Calculated properties

NiRbBr₃(11-20) surface in P6₃/mmc, t_film = 10.9 Å / HSE06 (remark: not the ground state) / magnetic moment per atom 0.40 Bohr magnetons per atom
MnCu2In in Fm-3m, (110) surface, 8.6 Å film / HSE06 / magnetic moment per atom 1.11 Bohr magnetons per atom
NbFe2Te3 in P21/m, sheet, 2 layers / LDA / magnetic moment per atom 0.71 Bohr magnetons per atom
HfCoFeSi₂(100) surface in I-4m2, t_film = 3.8 Å / r2SCAN / magnetic moment per atom 0.59 Bohr magnetons per atom
LuFe2Si2 in I4/mmm, (100) surface, 5.8 Å film / HSE06 / magnetic moment per atom 1.08 Bohr magnetons per atom
Co4Pt3 in I4/mmm, (001) surface, 12.5 Å film / PBEsol / magnetic moment per atom 1.14 Bohr magnetons per atom
NiCs₂Br₅(100) surface in I4mm, t_film = 15.0 Å / HSE06 / magnetic moment per atom 0.12 Bohr magnetons per atom
CsFeI3 in C2/m / optB86b-vdW+U / magnetic moment per atom 0.80 Bohr magnetons per atom
Ni₂Pt in C2/m / HSE06 (remark: doubtful: the run may have ended in a false, metastable or unconverged electronic or spin state) / magnetic moment per atom 0.78 Bohr magnetons per atom
Cr₂Mn₃RbS₈ in C2/m / PBEsol / magnetic moment per atom 0.91 Bohr magnetons per atom
Pt₂MnO₆ in P-31m / PBEsol+SOC / magnetic moment per atom 0.33 Bohr magnetons per atom
IrV₂Te₆(110) surface in C2/m, t_film = 7.7 Å / PBEsol / magnetic moment per atom 0.00 Bohr magnetons per atom
Co₄ScSb₂(100) surface in P4₂/mnm, t_film = 3.6 Å / HSEsol / magnetic moment per atom 1.10 Bohr magnetons per atom
InFeZr₂(110) surface in P4/mmm, t_film = 8.9 Å / HSE06 / magnetic moment per atom 0.12 Bohr magnetons per atom
Sn₆Fe₆Hf(10-11) surface in P6/mmm, t_film = 8.1 Å / PBEsol (remark: not the ground state) / magnetic moment per atom 1.01 Bohr magnetons per atom
IrCo3Ni in R3m / r2SCAN / magnetic moment per atom 1.39 Bohr magnetons per atom